Calculated properties

With EAM (force field), we obtain for ruthenium metal ((0001) biaxial strain, ε = +0.75%) (remark: without LO-TO splitting) a highest optical phonon frequency at Γ of 328 cm^-1.

With PBEsol, we obtain for SnO2 [C2] (+2% biaxial strain in the (001) plane) an electron effective mass of 0.55 m_e. In the lab, unstrained SnO2 (P42/mnm) shows an electron mass of 0.3 m_e (density-of-states).

With PBEsol, we obtain for MgCdGe2O6 [R3] (6 GPa) a length of lattice vector a of 5.019 Å, a c-axis length of 14.03 Å, a theoretical density of 6.151 g/cm3, a nearest-neighbor distance averaged over all atoms of 1.915 Å and a mean distance between the cadmium site and the 3 closest atoms of 2.142 Å.

With r²SCAN+rVV10, we obtain for HfSSe [P3m1] an electron effective mass of 0.57 m_e.

With PBE, we obtain for NiAs-type CrTe [P63/mmc] (+3.6% shear strain between [1-100] and [0001]) a magnetization M of 1.9 μB per atom. Experiment gives unstrained CrTe (hexagonal pyrrhotite structure, P63/mmc) a saturation moment per atom of 1.2 μB (0 K).

Calculations on CoNi2B3 [Amm2] with BLYP yield a ΔHf of -0.2 eV per atom.

Calculations on Sc2InGaO6 [P-3m1] with PBEsol yield a reciprocal of the direction-averaged inverse hole effective mass of 0.692 m_e.

With r2SCAN, we obtain for chromium disilicide [P6_422] (-1.2% axial strain in the [0001] direction) an electron effective mass of 0.89 m_e. In the lab, unstrained CrSi2 (C40, P6222) shows an electron mass of 20.2 m_e (density-of-states).

Calculations on Au3Sn2Cu2Al2 [P3m1] with r2SCAN yield a density of states within about 0.2 eV of the Fermi energy of 0.298 states/eV per atom.

Calculations on Ba2ZrTiO6 [P4/mmm] with SevenNet-l3i5 (machine-learned potential) yield a lowest optical phonon frequency at Γ (imaginary shown as negative) of -303.3 cm^-1.

With LDA, we obtain for Y4PO4I [C2/m] (remark: doubtful: it includes the strain energy of another functional's geometry) a ΔHf of -3.2 eV per atom.

Calculations on TaNb3C4 [P-6m2] ((0001) biaxial strain, ε = +1.6%) with CHGNet 0.3.0 (machine-learned potential) yield a V/N of 14 Å³ per atom.

Calculations on Ga2Al2AsSb3 [R3m] (under uniaxial strain of -2.25% in the [0001] direction, other dimensions fixed) with PBEsol yield an electron effective mass of 0.18 m_e.

With PBEsol, we obtain for GaAlAs2 [P3m1] ((0001) biaxial strain, ε = +2%) a V/N of 24 Å³ per atom.

Calculations on FeIr [R-3m] ((0001) biaxial strain, ε = +3%) with PET-OMat-S (machine-learned potential) yield an elastic strain energy of 6.022 meV/atom and an average of the two in-plane principal stresses (tension taken as positive) of 6.362 GPa.

With PBEsol, we obtain for Ni7Al2Ga2 [P-6m2] a density of states within about 0.4 eV of the Fermi energy of 0.651 states/eV per atom.

With PBEsol, we obtain for Zn3Mn [Pm-3m] (remark: not the ground state) a magnetization M of 0.6 μB per atom.

With PBE, we obtain for ZrTaSiPt [Pmmm] (12 GPa) a density of states within about 0.2 eV of the Fermi energy of 0.807 states/eV per atom.

With WC, we obtain for RuIr2Co [C2/m] (ε_biax = +1.6% in the (001) plane, all other strains zero) a density of states within about 0.2 eV of the Fermi energy of 1.204 states/eV per atom, an avg. Fermi velocity vF of 4.037 10⁵ m/s, a spin polarisation near the Fermi level of -9.95 % and a largest local magnetic moment (spin contribution) of 1.312 μ_B.

Calculations on HfZrO4 [P21] (-0.8% biaxial strain in the (100) plane) with PET-OMAD-S (machine-learned potential) yield an elastic strain energy of 1.729 meV/atom and an average of the two in-plane principal stresses (tension taken as positive) of -2.979 GPa.

With PET-MAD-S 1.6 (machine-learned potential), we obtain for double perovskite Cs2KInF6 (+1.5% [110]/[001] shear strain) an elastic strain energy of 0.151 meV/atom and a shear stress σs of 0.173 GPa.

With PET-OMat-S (machine-learned potential), we obtain for Fe6CoPt [P4/mmm] ((100) biaxial strain, ε = +0.8%) an elastic strain energy of 1.520 meV/atom and an average of the two in-plane principal stresses (tension taken as positive) of 2.418 GPa.

With CHGNet 0.3.0 (machine-learned potential), we obtain for marcasite-type RuP2 [Pnnm] (-1.5% biaxial strain in the (100) plane) an elastic strain energy of 2.503 meV/atom and an average of the two in-plane principal stresses (tension taken as positive) of -1.588 GPa.

Calculations on CuIn2GeO6 [P-6m2] with PET-OMat-S (machine-learned potential) yield a V/N of 12 Å³ per atom.